optB88-vdW run on SnGe6Se3Te4 [Cm], neutral V_Te (site 1 of 4), 42 atoms per supercell, pure elements as reference (remark: doubtful: it includes the strain energy of another functional's geometry) finished: formation enthalpy = 2.2 eV
PET-OMat-S (machine-learned potential) run on Mg-Hf-Ni compound Mg3HfNi8 [Cm], neutral V_Ni (site 1 of 4), 36 atoms per supercell, pure elements as reference finished: formation enthalpy = 1.7 eV
mBEEF run on Hf2Ta2C3N [Pmmm], neutral V_C (next to 4 Hf and 2 Ta), 32 atoms per supercell, pure elements as reference (remark: doubtful: it includes the strain energy of another functional's geometry) finished: formation enthalpy = 1.6 eV
DFT-r2SCAN run on MnPt2Se6 (manganese platinum selenide), neutral Se_Pt in a sheet, 27 atoms per supercell, pure elements as reference finished: formation enthalpy = 2.0 eV
DFT-r2SCAN run on CaNi2P2O8 [R-3], neutral O vacancy (1-fold site), 52-atom cell, from the pure elements finished: formation enthalpy = 4.3 eV
DFT-HSE06 run on Y-Fe-Ga compound YFe6Ga6 [Immm], neutral V_Fe (site 1 of 2), 26 atoms per supercell, pure elements as reference (remark: doubtful: it includes the strain energy of another functional's geometry) finished: formation enthalpy = 1.5 eV
rVV10 run on Ga8Te3Se4S [Pm], neutral V_Te (site 3 of 3), 32 atoms per supercell, pure elements as reference finished: formation enthalpy = 2.2 eV
DFT-HSE06 run on NbRu3Al2 [P4/mmm], neutral Al vacancy, 24-atom cell, from the pure elements (remark: doubtful: it includes the strain energy of another functional's geometry) finished: formation enthalpy = 5.3 eV
DFT-HSE06 run on InVO4 (indium vanadium oxide) [Pnc2], neutral Vac_V, 24 atoms per supercell, pure elements as reference (remark: doubtful: it includes the strain energy of another functional's geometry) finished: formation enthalpy = 16.1 eV
r2SCAN+D3(BJ) run on ScTeI [P3m1], neutral Te vacancy, 27-atom cell, from the pure elements finished: formation enthalpy = 3.7 eV
DFT-HSE06 run on NaIn3 [Pm-3m], neutral O interstitial, 32-atom cell, In-rich (remark: doubtful: it includes the strain energy of another functional's geometry) finished: formation enthalpy = -1.8 eV
DFT-PBEsol run on IrRhCuSi (iridium rhodium copper silicide) [F-43m], neutral Rh_Si, 32 atoms per supercell, pure elements as reference finished: formation enthalpy = 2.8 eV